α-cristobalite SiO₂(101) at a hydroxyl coverage of 4.9 nm⁻² (one OH per silanol Si), reaction Ta-O-H* + AlMe3 → Ta-O-AlMe2* + CH4 (next cycle's ligand exchange; following O-H* + TaCl5 → O-TaCl4* + HCl and then O-TaCl4* + H2O → O-TaCl3(OH)* + HCl and then O-TaCl3(OH)* + H2O → O-TaCl2(OH)2* + HCl and then O-TaCl2(OH)2* + H2O → O-TaCl(OH)3* + HCl and then O-TaCl(OH)3* + H2O → O-Ta(OH)4* + HCl; the grafted Ta is bonded to one O and one OH of the surface), 1.63 nm² cell / r²SCAN+rVV10 / product bond length r(Al–O) for the newly formed bond: 1.81 angstrom